| crystal | space group | system | functional | remark | result | experiment |
|---|---|---|---|---|---|---|
| monoclinic N$_{3}$Ru$_{2}$Ta$_{4}$ | C2/m, #12 | constrained to the Ta$_{4}$Nb$_{2}$N$_{3}$ lattice | LDA (VWN) | - | density of states within about 0.2 eV of the Fermi level 0.662 states/eV per atom | - |
| trigonal Sn$_{2}$Te$_{3}$Zn | P$\bar{3}$m1, #164 | - | SCAN | doubtful | density of states within about 0.2 eV of the Fermi level 0.206 states/eV per atom | - |
| B2 FeCo | Pm-3m | - | DFT-PBEsol | - | density of states within about 0.2 eV of the Fermi level 0.761 states/eV per atom; mean Fermi velocity 3.691 10⁵ m/s; spin polarisation near the Fermi level -58.29 %; largest spin moment on one atom 2.722 μB | ordered moment = 3 μB (CuZn type, for Fe, ordered state) |
| CSnZr$_{2}$ MAX phase | - | biaxial ε$_{∥}$ = -0.75%, (0001) plane | SCAN | - | density of states within about 0.2 eV of the Fermi level 0.391 states/eV per atom | - |
| VWSi4 | Cmmm | +1% uniaxial strain along [100], other dimensions held | DFT-PBEsol | - | density of states within about 0.2 eV of the Fermi level 0.330 states/eV per atom; energy relative to the unstrained cell 1.767 meV/atom; uniaxial stress, positive in tension 4.434 GPa | - |
| rhombohedral CNNbTa | R3m, #160 | - | rSCAN | - | density of states within about 0.2 eV of the Fermi level 0.272 states/eV per atom; mean Fermi velocity 8.136 10⁵ m/s | - |
| trigonal Co$_{2}$Mo$_{2}$NiSi$_{4}$ | P3m1, #156 | - | DFT-PBE | - | density of states within about 0.2 eV of the Fermi level 0.498 states/eV per atom | - |
| Ba3Ca2Bi3 | P-4m2 | - | DFT-r2SCAN | - | density of states within about 0.2 eV of the Fermi level 0.588 states/eV per atom | - |
| tetragonal HfO$_{6}$RuSr$_{2}$ | I4/m, #87 | - | DFT-PBEsol | - | density of states within about 0.2 eV of the Fermi level 0.280 states/eV per atom; spin polarisation near the Fermi level -96.37 %; largest spin moment on one atom 1.077 μB | - |
| AlCV$_{2}$ MAX phase | P6$_{3}$/mmc, #194 | - | rVV10 | - | density of states within about 0.2 eV of the Fermi level 0.584 states/eV per atom | - |
| rhombohedral As$_{3}$InW | R$\bar{3}$c, #167 | - | TPSS | - | density of states within about 0.2 eV of the Fermi level 0.486 states/eV per atom | - |
| orthorhombic GeNi$_{2}$Si | Pmn2$_{1}$, #31 | [010] axis strained uniaxially by +1% | DFT-PBEsol | - | density of states within about 0.2 eV of the Fermi level 0.294 states/eV per atom; energy relative to the unstrained cell 0.644 meV/atom; uniaxial stress, positive in tension 1.572 GPa | - |
| Hf2TaSe6 | P-3m1 | +2.25% shear strain between [11-20] and [1-100] | optB88-vdW | - | density of states within about 0.2 eV of the Fermi level 0.283 states/eV per atom | - |
| Ta2VC3 | I4/mmm | +1.5% biaxial strain in the (001) plane | DFT-PBE | - | density of states within about 0.2 eV of the Fermi level 0.438 states/eV per atom; energy relative to the unstrained cell 11.34 meV/atom; mean in-plane stress, positive in tension 10.81 GPa | - |
| β-MgPd$_{3}$ | Pm$\bar{3}$m, #221 | - | DFT-PBE | - | density of states within about 0.2 eV of the Fermi level 0.952 states/eV per atom; mean Fermi velocity 3.170 10⁵ m/s | - |
| hexagonal As$_{2}$Br$_{2}$NbSb | P$\bar{6}$m2, #187 | - | PBE+D3(BJ) | - | density of states within about 0.2 eV of the Fermi level 0.710 states/eV per atom | - |
| L10 NiFe | P4/mmm | +0.5% biaxial strain in the (001) plane | DFT-PBEsol | - | density of states within about 0.2 eV of the Fermi level 0.636 states/eV per atom; mean Fermi velocity 4.567 10⁵ m/s; spin polarisation near the Fermi level -35.33 %; largest spin moment on one atom 2.551 μB; energy relative to the unstrained cell 0.454 meV/atom; mean in-plane stress, positive in tension 1.460 GPa | unstrained Fe0.5Ni0.5 (alloy, Fm-3m): ordered moment = 2.54 μB (single crystal, for Fe, 300 K, disordered, neutron scattering) |
| cubic In$_{2}$O | Pn$\bar{3}$m, #224 | - | RPBE | - | density of states within about 0.2 eV of the Fermi level 0.534 states/eV per atom | - |
| tetragonal C$_{3}$NbTaTi | I4mm, #107 | - | DFT-r2SCAN | - | density of states within about 0.2 eV of the Fermi level 0.321 states/eV per atom | - |
| Sn2Ge3Si3 | Pm | - | DFT-PBEsol | doubtful | density of states within about 0.2 eV of the Fermi level 0.073 states/eV per atom | - |
| L21 AlCo$_{2}$Fe | - | - | PBE+D2 | doubtful | density of states within about 0.2 eV of the Fermi level 0.261 states/eV per atom; spin polarisation near the Fermi level 62.45 % | - |
| Hf2Ta2NbC5 | R-3m | -1% biaxial strain in the (0001) plane | optB88-vdW | - | density of states within about 0.2 eV of the Fermi level 0.268 states/eV per atom | - |
| bcc Ta | - | - | DFT-PBEsol | - | density of states within about 0.2 eV of the Fermi level 1.352 states/eV per atom; mean Fermi velocity 5.914 10⁵ m/s; Drude plasma energy (mean over directions) 8.795 eV; resistivity times mean free path, ρλ (mean over directions) 4.250 10⁻¹⁶ Ω m² | plasma energy = 6.2 eV |
| Hf2TiSe3Te3 | - | sheet, +1.5% biaxial strain in its plane | DFT-r2SCAN | doubtful | density of states within about 0.2 eV of the Fermi level 0.149 states/eV per atom | - |